Q: What does r²SCAN+SOC give for p-type carriers in Ruddlesden-Popper Ca3O7Ti2 (remark: The holes are so heavy that they may hop rather than move in bands, which the calculation assumes)?
A: The absolute Seebeck coefficient S(T = 300 K) at doping level N = 1e+18 cm⁻³ is 804 uV/K, the absolute Seebeck coefficient S(T = 300 K) at doping level N = 1e+19 cm⁻³ is 606 uV/K, the absolute Seebeck coefficient S(T = 300 K) at doping level N = 1e+20 cm⁻³ is 407 uV/K and the absolute Seebeck coefficient S(T = 300 K) at doping level N = 1e+21 cm⁻³ is 208 uV/K.

Q: What does r²SCAN give for Sc3Ge2S (Immm)?
A: The Drude plasma frequency is 3.7 eV, the Fermi-surface rms of the electron group velocity is 0.51 ×10⁶ m/s, the electronic density of states N(EF) for both spin directions is 0.40 per eV per atom, the dimensionless electron–phonon coupling (EPC) strength λ is 0.33, the electron-phonon coupling parameter for transport is 0.35 and the λtr-weighted median phonon energy is 20 meV.

Q: What does r²SCAN give for Se4SnZn2 (I-4)?
A: The refractive index n⊥ for polarisation normal to c is 2.688 and the refractive index nc (E ∥ c) is 2.699.

Task: estimate the HSE06+SOC result for holes in TlSe-type InGaSe2 (I4/mcm).
Answer: maximum PF/τ at room temperature 8.5 ×10¹⁰ W/(m K² s), maximum PF/τ at 600 K 18 ×10¹⁰ W/(m K² s) and maximum PF/τ at 900 K 26 ×10¹⁰ W/(m K² s)

Q: What does r²SCAN give for BaCuSi2O6 (I41/acd) (at 600 K)?
A: The wavenumber below which modes carry 50% of the heat in a polycrystal with 100 nm grains is 155 cm-1 and the wavenumber below which modes carry 90% of the heat in a polycrystal with 100 nm grains is 452 cm-1.

Task: estimate the r²SCAN result for Ag2TiSiO5 (P4/nmm).
Answer: lattice vibrational free energy at 50 K 67 meV/atom, lattice vibrational free energy at 100 K 63 meV/atom, lattice vibrational free energy at 200 K 48 meV/atom, lattice vibrational free energy at 298 K 25 meV/atom, lattice vibrational free energy at 600 K -81 meV/atom and lattice vibrational free energy at 1000 K -275 meV/atom

Q: What does r²SCAN+U+rVV10 give for F4V (P21/c) (evaluated at temperature T = 300 K)?
A: The lattice thermal conductivity along the a axis is 1.6 W/(m K), the lattice thermal conductivity κl in the b direction is 2.7 W/(m K) and the κ_lat (c axis) is 4.0 W/(m K).

Task: estimate the r²SCAN+rVV10 result for ordered Mg0.5Cd0.5Se0.5S0.5 (P3m1) (evaluated at temperature T = 300 K).
Answer: median free path of the heat carriers 33 nm, median phonon group velocity (heat-carrying modes) 2.1 km s⁻¹ and median relaxation time τ of the heat carriers 18 ps

Task: estimate the r²SCAN result for α-B3O6Sm (evaluated at temperature T = 600 K).
Answer: lattice thermal conductivity along the a axis within a single 100 nm grain 3.9 W/(m K), intragranular κ_lat along the b axis (grain size 100 nm) 1.6 W/(m K) and lattice thermal conductivity κL of an individual 100 nm crystallite along the c axis 1.6 W/(m K)

Q: What does r²SCAN give for V3Sn (Pm-3n)?
A: The lattice vibrational free energy at 50 K is 36 meV/atom, the lattice vibrational free energy at 100 K is 34 meV/atom, the lattice vibrational free energy at 200 K is 20 meV/atom, the lattice vibrational free energy at 298 K is -5 meV/atom, the lattice vibrational free energy at 600 K is -124 meV/atom and the lattice vibrational free energy at 1000 K is -340 meV/atom.

Task: estimate the r²SCAN+rVV10 and r²SCAN result for Ba2GeS5 (Cm).
Answer: position of the strongest infrared absorption band 428 cm-1, absolute infrared intensity of the most intense band 247 km/mol, total infrared absorption intensity 1849 km/mol and highest longitudinal-optic (LO) polar mode frequency 494 cm-1

Q: What does r²SCAN+SOC give for mobile electrons in CaF12Nb2 (C2) (remark: The electrons are so heavy that they may hop rather than move in bands, which the calculation assumes)?
A: The absolute Seebeck coefficient S(T = 300 K) at doping level N = 1e+18 cm⁻³ is -794 uV/K, the absolute Seebeck coefficient S(T = 300 K) at doping level N = 1e+19 cm⁻³ is -596 uV/K, the absolute Seebeck coefficient S(T = 300 K) at doping level N = 1e+20 cm⁻³ is -397 uV/K and the absolute Seebeck coefficient S(T = 300 K) at doping level N = 1e+21 cm⁻³ is -196 uV/K.

Q: What does r²SCAN+rVV10 give for ordered Mg0.5Cd0.5Se (Pc)?
A: The specific isochoric heat capacity cv at T = 298 K is 0.320 J/(g K).

Q: What does r²SCAN+SOC give for p-type carriers in B6Ba8N12Sr (Pm-3m)?
A: The absolute Seebeck coefficient S(T = 900 K) at doping level N = 1e+18 cm⁻³ is 793 uV/K, the absolute Seebeck coefficient S(T = 900 K) at doping level N = 1e+19 cm⁻³ is 595 uV/K, the absolute Seebeck coefficient S(T = 900 K) at doping level N = 1e+20 cm⁻³ is 397 uV/K and the absolute Seebeck coefficient S(T = 900 K) at doping level N = 1e+21 cm⁻³ is 205 uV/K.

Task: estimate the r²SCAN result for O6PtSnSr2 (P21/c) (evaluated at temperature T = 300 K).
Answer: wavenumber below which modes carry 50% of the heat in a polycrystal with 100 nm grains 74 cm-1 and wavenumber below which modes carry 90% of the heat in a polycrystal with 100 nm grains 348 cm-1

Task: estimate the r²SCAN result for InLiS2 (Pna21).
Answer: refractive index for light polarized along the a axis 2.149, refractive index nb (E ∥ b) 2.114 and refractive index nc (E ∥ c) 2.156
Experiment gives it a refractive index of 2.1538 (single crystal, at 1600 nm, greatest principal value, as-grown) and a refractive index of 2.0319 (single crystal, at 10000 nm, least principal value, as-grown).

Task: estimate the r²SCAN result for MgNaO6WY (P21).
Answer: Ps 20.4 μC cm⁻², upper limit of the energy barrier to polarisation reversal 33.6 meV/atom, upper bound on the polar well depth 33.6 meV/atom, upper limit of the intrinsic coercive field 35.5 MV/cm and total-energy difference E(nonpolar reference) − E(polar) 33.6 meV/atom

Task: estimate the HSE06+SOC result for mobile electrons in Ag2MgSe4Sn (I-42m).
Answer: absolute Seebeck coefficient S(T = 300 K) at doping level N = 1e+18 cm⁻³ -247 uV/K, absolute Seebeck coefficient S(T = 300 K) at doping level N = 1e+19 cm⁻³ -92 uV/K and absolute Seebeck coefficient S(T = 300 K) at doping level N = 1e+20 cm⁻³ -26 uV/K

Q: What does r²SCAN give for Bi2InO6Y (P21/c) (evaluated at temperature T = 600 K)?
A: The lattice thermal conductivity along the a axis is 2.0 W/(m K), the lattice thermal conductivity κl in the b direction is 1.8 W/(m K) and the κ_lat (c axis) is 2.0 W/(m K).

Q: What does PBEsol+SOC give for TaW (Cm)?
A: The dimensionless electron–phonon coupling (EPC) strength λ is 0.30, the percentage of the electron-phonon coupling constant λ from the three lowest branches is 22 %, the SC transition temperature (Tc) is 0.00 K, the Tc^aniso is 0.00 K, the phonon-enhanced Sommerfeld coefficient is 3.8 mJ/(K² mol of formula units) and the electronic density of states N(EF) for both spin directions is 0.63 per eV per atom.

Task: estimate the r²SCAN+rVV10 result for HfS4Sn (P2/m).
Answer: square root of the per-axis mean-square displacement (MSD) of Hf at 298 K 0.115 angstrom, square root of the per-axis mean-square displacement (MSD) of Sn at 298 K 0.116 angstrom and square root of the per-axis mean-square displacement (MSD) of S at 298 K 0.102 angstrom

Task: estimate the r²SCAN+rVV10 and r²SCAN result for Hg3MgTe4 (Pmn21).
Answer: position of the strongest infrared absorption band 245 cm-1, absolute infrared intensity of the most intense band 208 km/mol, total infrared absorption intensity 1347 km/mol and highest longitudinal-optic (LO) polar mode frequency 259 cm-1

Task: estimate the r²SCAN+U result for InMoO4 (Cmmm) (at 300 K).
Answer: lattice thermal conductivity along the a axis 14 W/(m K), lattice thermal conductivity κl in the b direction 9.4 W/(m K) and κ_lat (c axis) 28 W/(m K)

Task: estimate the r²SCAN result for AsGePZn (Cc) (evaluated at temperature T = 300 K).
Answer: cubic anharmonic force as a percentage of the harmonic force at classical thermal displacements 16, percent 4-phonon contribution to τ⁻¹ of heat-carrying phonons 7 and percent of lattice heat conduction due to interband phonon tunneling 0.00

Task: estimate the r²SCAN+rVV10 result for As6Sn2Sr5 (Pbam).
Answer: lattice vibrational free energy at 50 K 23 meV/atom, lattice vibrational free energy at 100 K 17 meV/atom, lattice vibrational free energy at 200 K -7 meV/atom, lattice vibrational free energy at 298 K -44 meV/atom, lattice vibrational free energy at 600 K -198 meV/atom and lattice vibrational free energy at 1000 K -463 meV/atom

Q: What does r²SCAN give for N4Ti3V (Pm-3m)?
A: The mean αL (1000 K) is 9.0 ppm/K and the mean αL (1300 K) is 9.2 ppm/K.

Task: estimate the r²SCAN+SOC result for mobile electrons in c-BN.
Answer: absolute Seebeck coefficient S(T = 300 K) at doping level N = 1e+18 cm⁻³ -477 uV/K, absolute Seebeck coefficient S(T = 300 K) at doping level N = 1e+19 cm⁻³ -282 uV/K, absolute Seebeck coefficient S(T = 300 K) at doping level N = 1e+20 cm⁻³ -111 uV/K and absolute Seebeck coefficient S(T = 300 K) at doping level N = 1e+21 cm⁻³ -27 uV/K

Task: estimate the r²SCAN result for BLiSi2 (P42/nmc) (evaluated at temperature T = 600 K).
Answer: lattice thermal conductivity 6.5 W/(m K), phonon thermal conductivity of the isotopically pure crystal 6.6 W/(m K), phonon thermal conductivity κph in grains of size 100 nm 5.0 W/(m K), thermal diffusivity α (lattice only) 2.2 mm²/s, heat capacity at constant volume (Cv) 2.96 MJ/(m³ K) and anharmonic phonon line width in % of frequency (heat-capacity-weighted average) 2.3

Q: What does HSE06+SOC give for mobile electrons in BaBi2O4 (R-3m)?
A: The absolute Seebeck coefficient S(T = 300 K) at doping level N = 1e+18 cm⁻³ is -716 uV/K, the absolute Seebeck coefficient S(T = 300 K) at doping level N = 1e+19 cm⁻³ is -518 uV/K, the absolute Seebeck coefficient S(T = 300 K) at doping level N = 1e+20 cm⁻³ is -321 uV/K and the absolute Seebeck coefficient S(T = 300 K) at doping level N = 1e+21 cm⁻³ is -135 uV/K.

Q: What does r²SCAN+SOC give for holes in Pd(AsF6)2 (P-1) (remark: The undoped crystal's own electrons and holes change the coefficient by 10 μV/K or more up to 10¹⁹ per cm³ at 600 K and up to 10²⁰ at 900 K, and the second set's often at heavier doping and lower temperature too. Those values, of which some even have their sign reversed, hang on the gap, and on giving electrons and holes the same relaxation time. r2SCAN usually makes a gap too narrow. HSE06 gives these bands a gap of 2.97 eV; The holes are so heavy that they may hop rather than move in bands, which the calculation assumes)?
A: The absolute Seebeck coefficient S(T = 900 K) at doping level N = 1e+18 cm⁻³ is -496 uV/K, the absolute Seebeck coefficient S(T = 900 K) at doping level N = 1e+19 cm⁻³ is -375 uV/K, the absolute Seebeck coefficient S(T = 900 K) at doping level N = 1e+20 cm⁻³ is 320 uV/K and the absolute Seebeck coefficient S(T = 900 K) at doping level N = 1e+21 cm⁻³ is 196 uV/K.

Task: estimate the HSE06+SOC result for p-type carriers in B-O5V2.
Answer: absolute Seebeck coefficient S(T = 300 K) at doping level N = 1e+18 cm⁻³ 629 uV/K, absolute Seebeck coefficient S(T = 300 K) at doping level N = 1e+19 cm⁻³ 431 uV/K, absolute Seebeck coefficient S(T = 300 K) at doping level N = 1e+20 cm⁻³ 238 uV/K and absolute Seebeck coefficient S(T = 300 K) at doping level N = 1e+21 cm⁻³ 79 uV/K

Task: estimate the r²SCAN+SOC result for p-type carriers in chalcopyrite BCuSe2.
Answer: absolute Seebeck coefficient S(T = 600 K) at doping level N = 1e+18 cm⁻³ 582 uV/K, absolute Seebeck coefficient S(T = 600 K) at doping level N = 1e+19 cm⁻³ 389 uV/K, absolute Seebeck coefficient S(T = 600 K) at doping level N = 1e+20 cm⁻³ 224 uV/K and absolute Seebeck coefficient S(T = 600 K) at doping level N = 1e+21 cm⁻³ 118 uV/K